DFT results

Crystal	Space group	Theory	Remark	Net moment [μB/atom]
UNbO5	P21/c	r²SCAN	-	0.0
Li2PdH3	Immm	r²SCAN	-	0.0
ordered ThSn0.5Ge0.5Te	P4/nmm	r²SCAN	-	0.0
YWN3	C2/c	HSE	-	0.0
KTl2LaS3	P21/m	r²SCAN+rVV10	-	0.0
Zn3SiP2Se2	P-4m2	r²SCAN+rVV10	-	0.0
Cs2Cl	P4/mmm	vdW-DF3-opt2	-	0.0
Ag2BiNi2V2O8(AsO4)	Cc	r²SCAN+U	-	0.0
BeGa2GeN4	Pmn21	HSE	-	0.0
LiTiWO4	P4122	r²SCANh	-	0.0
Hf3TiN4	R-3m	r²SCAN	-	0.0
La2Ti4O11	R3c	r²SCAN	-	0.0
ScZrFe4	F-43m	r²SCAN	-	1.2
TlPb2Br5 (thallium dilead pentabromide)	I4/mcm	r²SCAN+rVV10	-	0.0
ordered RbNaSnSbBr0.5Cl0.5	P-3m1	HSE06+D3	-	0.0
V6GaAs	Pm-3	r²SCAN+rVV10	the magnetic order is undecided	0.1
CsTeO2F	Cm	r²SCAN+rVV10	-	0.0
KUS3	Cmcm	r²SCAN	-	0.0
HfTi3TaN5	Cm	r²SCAN	-	0.0
ordered W0.5Mo0.5SeS	P-6m2	rev-vdW-DF2	-	0.0
defect chalcopyrite HgIn2Te4	-	r²SCAN+rVV10	-	0.0
CoRh2O4 (cobalt rhodite)	P21/m	r²SCAN+U	-	0.0
Ca2LaInTe4	Cmmm	r²SCAN	-	0.0
InWN2	P-6m2	r²SCAN	-	0.0